Li1 Lu1 O2 [I4_1/amd]; LDA; computed lowest direct band-gap energy E_dir 3.781 eV